| Compound | Space group | Functional | Remark | Formation energy referenced to the Pnma phases of Ba2SiO4 and Pb2SiO4 [meV per atom] |
|---|---|---|---|---|
| Ba3Pb5Si4O16 | Pm | WC | doubtful: it includes the strain energy of another functional's geometry | -10.40 |